With DFT-HSE06, we obtain for a (100) slab of LaY3O6 (Ia-3) (terminated by a half-occupied layer of O over a half-occupied layer of Y, Y, 2 O, a half-occupied layer of O and 2 O, from the bulk band edges) an EA of 1.59 eV.
Calculations on the oxygen self-interstitial in Mg3TeO6 (magnesium orthotellurate) (R3) (in the growth that favours it most) with r²SCAN with HSE06 band edges yield a formation energy (E_F = E_g/2) of 3.48 eV.
With DFT-r2SCAN, we obtain for a neutral boron monovacancy in V5Ge3B (P63/mcm) (B-rich) a ΔE_f of 1.04 eV.
Calculations on a random alloy of AgIn0.65Al0.35Te2 (I-42d) with r²SCAN+rVV10 yield an E_f of -0.35 eV atom⁻¹.